formula; symmetry; theory; result
orthorhombic SrCaMg4Pt2; Amm2; r2SCAN; "elastic constant (C11) 81.3 GPa; elastic constant (C12) 45.2 GPa; elastic constant (C13) 28.6 GPa; elastic constant (C22) 77.4 GPa; elastic constant (C23) 32.7 GPa; elastic constant (C33) 62.6 GPa"
triclinic C24H26N4S2; P-1; HSE06; calculated band gap 2.61 eV
monoclinic CsKSnSe2S; C2/m; r2SCAN+rVV10; "energy above hull 4 meV/atom; cohesive energy 3.37 eV/atom; density 3.81 g/cm³; formation energy with spin-orbit coupling -1.094 eV/atom"
hexagonal Sr3Ta6Si4O26; P-62m; r2SCAN; "mean Bader basin volume (Sr) 17.4 Å³; mean Bader basin volume (Ta) 8.9 Å³; mean Bader basin volume (Si) 2.8 Å³; mean Bader basin volume (O) 15.3 Å³"
monoclinic Tl3ScNp2Te6; C2/m; HSE06; calculated band gap 1.04 eV
monoclinic Tb(OH)2Br; P21/m; r2SCAN+rVV10; mean electron mass 0.98 m_e
trigonal diplutonium trioxide; P-3m1; r2SCAN shifted to the HSE06 gap; "calculated onset above band gap 0.08 eV; onset of direct absorption at 10 per μm 2.31 eV; direct absorption at 589 nm 0.00 per μm; efficiency of an ideal solar cell 0.5 μm thick by direct absorption 16.7 %"
orthorhombic C5H5AgClN3O3; P21212; r2SCAN+rVV10; "hole mass (along b) 15 m_e; hole mass (along c) 24 m_e; hole mass (along a) 36 m_e"
hexagonal Ba2InAlO5; P63/mmc; r2SCAN; "field gradient Vzz (In) -2.63 ×10²¹ V/m²; field gradient's asymmetry (In) 0.00; quadrupole coupling size (In) 49.0 MHz; highest NQR line (In) 8.17 MHz; field gradient Vzz (Al) -0.43 ×10²¹ V/m²; field gradient's asymmetry (Al) 0.00"
tetragonal AgAu7In2Sn2; I4/mmm; r2SCAN; "unscreened plasma energy of free electrons 5.30 eV; least unscreened plasma energy over polarisations 3.55 eV; lowest plasmon 9.69 eV; plasmonic quality −ε1/ε2 at 633 nm 1.7; sunlight absorbed by an opaque piece 20 %; daylight through a 10 nm film 26 %"
Li6HgSn; R-3m; r2SCAN; "interband ε2 (0.5 eV) 69; interband ε2 (0.75 eV) 30; interband ε2 (1 eV) 13; interband ε2 (1.25 eV) 12; interband ε2 (1.5 eV) 14; interband ε2 (2 eV) 6.5"
Mg6Rh5Cu; Immm; r2SCAN; "absorption of a small sphere in water (400 to 700 nm) 23 μm²/μm³; absorption of a small sphere in water (700 to 1350 nm) 5.7 μm²/μm³"
monoclinic YbSnI4; P2/m; r2SCAN+rVV10 shifted to the HSE06 gap; "refractive index at 589 nm (nearly perpendicular to the bc plane) 2.21; refractive index at 589 nm (along b) 2.34; refractive index at 589 nm (at 5° from c) 2.38"
tetragonal CePaTi2O8; I-4; r2SCAN; "energy above hull 53 meV/atom; cohesive energy 7.13 eV/atom; density 6.57 g/cm³; formation energy with spin-orbit coupling -3.603 eV/atom"
rhombohedral Mg6PdPt; R-3m; r2SCAN; "wavelength (dip in reflectance) 610 nm; reflectance (dip in reflectance) 43 %"
orthorhombic Ta5Co; Cmmm; r2SCAN; states at the Fermi level 0.91 per eV per atom
tetragonal InSn2Se3; I4/mmm; r2SCAN+rVV10; volume 26.2 Å³/atom
rhombohedral Sr3Ta4O12F2; R-3m; r2SCAN; bulk modulus 145 GPa
cubic Sc12Ni6P; Im-3; r2SCAN; volume 18.6 Å³/atom
tetragonal Au5GeSb4; I4/mmm; r2SCAN; "nearest neighbours (Au–Ge) 2.70 Å; nearest neighbours (Au–Sb) 2.76 Å"
monoclinic CaLaNiFeO6; Pc; r2SCAN+U; "magnetisation 0.52 T; spin polarisation at Fermi level 100 %"
MnFe14Ge; Cmmm; r2SCAN; "plasma frequency 4.01 eV; rms Fermi velocity 3.36 ×10⁵ m/s; resistivity times mean free path 12.7 ×10⁻¹⁶ Ω m²; lowest plasma frequency 3.80 eV; highest plasma frequency 4.38 eV; resistivity times mean free path along best axis 9.86 ×10⁻¹⁶ Ω m²"
tetragonal Pu2SbTe; P4/mmm; r2SCAN+rVV10; "electrons per atom (filled shells, Pu 6d) 2.1; electrons per atom (filled shells, Pu 5f) 5.5; band centre from the Fermi level (filled shells, Pu 5f) -0.78 eV; electrons per atom (filled shells, Sb 5s) 1.4; band centre from the Fermi level (filled shells, Sb 5s) -8.90 eV; electrons per atom (filled shells, Sb 5p) 3.5"
Ba2Mg3Zn; R-3m; r2SCAN; "interband ε2 (0.5 eV) 75; interband ε2 (0.75 eV) 66; interband ε2 (1 eV) 37; interband ε2 (1.25 eV) 19; interband ε2 (1.5 eV) 17; interband ε2 (2 eV) 10"